Calculated properties

Task: estimate the GGA-PBEsol result for MnCoPt3Pd3 (P-4m2, tetragonal) (-3.6% strain along [001], no Poisson relaxation).
Answer: theoretical band gap 0.0 eV

Q: What does RPBE give for rubidium auride (Pm-3m, cubic) (biaxially strained by +2.25% in the (001) plane, cell otherwise fixed)?
A: The theoretical band gap is 0.9 eV.

Q: What does GW (G0W0 from PBE) give for K2Ca2AsBi (P4mm)?
A: The theoretical band gap is 1.3 eV.

Q: What does DFT-LDA give for ZrPtS4 (P2/m, monoclinic) (under uniaxial strain of +1% in the [010] direction)?
A: The theoretical band gap is 0.4 eV.

Task: estimate the GGA-PBEsol result for SnSi3C4 (P-43m) (+1% uniaxial strain along [111]).
Answer: theoretical band gap 1.6 eV

Q: What does GGA-PBEsol give for tin dioxide (P3221, trigonal) (constrained to the TiO2 lattice)?
A: The theoretical band gap is 1.9 eV.
In experiments on unstrained SnO2 (phase not stated), the band gap is 3.6 eV (bulk, approximate).

Task: estimate the GW (G0W0 from PBE) result for AlYO3 (P3m1, trigonal) (biaxial ε∥ = +2%, (0001) plane).
Answer: theoretical band gap 4.3 eV

Task: estimate the PBE0 result for alpha-vanadium pentoxide (biaxial ε∥ = -0.5%, (100) plane).
Answer: theoretical band gap 4.1 eV
Measurements on unstrained V2O5 (Pmmn) find a band gap of 2.34 eV.

Task: estimate the GW (G0W0 from PBE) result for CsCl-type thallium iodide.
Answer: theoretical band gap 2.3 eV
As measured, TlI (Cmcm) has a band gap of 2.8 eV.

Task: estimate the DFT-LDA result for aluminum phosphate (P21, monoclinic).
Answer: theoretical band gap 5.8 eV
When AlPO4 (phase not stated) is measured, the optical gap is 8.1 eV.

Task: estimate the r²SCAN result for Nb3WO8 (C2/m, monoclinic).
Answer: theoretical band gap 0.0 eV

Q: What does mBJ give for PbFe2HfO6 (R3, rhombohedral)?
A: The theoretical band gap is 1.9 eV.